Al(CH3)3 + CH3SH → Al(CH3S)(CH3)2 + CH4 (gas-phase protonolysis); PBE0-D3(BJ)//ωB97X-D3(BJ) (remark: the same calculation in ωB97M-V missed its lab check on activation energies); activation enthalpy ΔH‡ at 298 K for the singlet pathway from isolated reactants -5.2 kJ mol⁻¹
hydroxylated (-111)-oriented monoclinic HfO2 surface with 2.3 × 10¹⁴ terminal and 2.3 × 10¹⁴ bridging OH per cm², band of the bend of OH bonded to two Hf (the 3rd highest in wavenumber of 3 such; one mode per cell) at the reacting site before the step O-H* + O-HfCl3* → (O)2HfCl2* + HCl (earlier: HfCl4 binds at O-H and loses Cl as HCl), 1.3 nm² cell; rev-vdW-DF2 (remark: such values missed their lab check in r2SCAN+rVV10); harmonic wavenumber 763 cm-1
the reaction SiHF2* → SiF2* + H* on Rh(100); RPBE//rev-vdW-DF2 (remark: not checked against measurements); reaction energy with each species adsorbed separately -0.99 eV
SnSSe/SnSe2 heterobilayer (top/bottom) in AbC/AcB stacking, upper layer S-Sn-Se bottom to top, sites lettered from the bottom, anions in capitals, strained to a common lattice; r2SCAN+rVV10 (remark: not checked against measurements); calculated VBM–CBM gap 0.81 eV